Calculated properties

Compound	Case	Method	Remark	Stable charge across the gap of bixbyite In2O3 [e]
Sn_In-H complex near the amorphous Al2O3/bixbyite In2O3(001) interface	3.7 Å into the bixbyite In2O3 from interface 1	HSE06	one site in one model; shallow levels aren't counted	2